Calculated properties

alpha-cristobalite SiO2 (101) surface carrying 4.9 × 10¹⁴ single silanols/cm², those unreacted O-H bonds that were held in place (4 per cell) around the step O-H* + SiMe2(NMe2)2 → O-SiMe2(NMe2)* + HNMe2, 1.6 nm² surface cell
functional: finite-field PBEsol
remark: not checked against measurements; each bond is taken as a local mode
summed IR stretch intensity (before the step, E ⊥ surface): 24 km/mol

H/Si(110) (H-capped everywhere but the reacting site), those unreacted Si-H bonds that were held in place (9 per cell) around the step SiH4(g) → SiH3* + H* (at two bonded surface atoms (bare Ge and bare Ge)), 1.3 nm² surface cell
functional: finite-field PBEsol
remark: not checked against measurements; the product may have lower forms; each bond is taken as a local mode
total IR intensity of their stretching modes after the reaction step (electric field normal to the surface): 55 km/mol

4H-SiC(0001) passivated with one OH group per surface silicon, those unreacted O-H bonds that were held in place (9 per cell) around the step O-H* + SiMe3(NMe2) → O-SiMe3* + HNMe2, 1.0 nm² surface cell
functional: finite-field PBEsol
remark: not checked against measurements; an idealized termination; each bond is taken as a local mode
summed IR stretch intensity (before the step, E ⊥ surface): 62 km/mol

hydroxylated (001)-oriented monoclinic HfO2 surface with 7.6 × 10¹⁴ bridging OH/cm², those unreacted O-H bonds that were held in place (2 per cell) around the step O-H* + MoO2Cl2 → O-MoO2Cl* + HCl, 1.1 nm² surface cell
functional: finite-field PBEsol
remark: not checked against measurements; the product may have lower forms; each bond is taken as a local mode
total IR intensity of their stretching modes after the reaction step (electric field normal to the surface): 19 km/mol

β-Si3N4(0001) with 6.0 NH2 and 6.0 NH per nm², those unreacted N-H bonds that were held in place (22 per cell) around the step N-H* + SiH3(NiPr2) → N-SiH3* + HNiPr2, 1.5 nm² cell
functional: finite-field PBEsol
remark: not checked against measurements; each bond is taken as a local mode
summed IR stretch intensity (before the step, E ⊥ surface): 222 km/mol